DFT results

[r2SCAN with semicore states] a-InGaZnO4, O atom (bonded to 1 Ga and 3 Zn at 1.92 to 2.06 Å), defect-free, melt-quenched sample 6 (remark: such values missed their lab check; a learned potential made the glass): ¹⁷O QCC (C_Q) = -1.03 MHz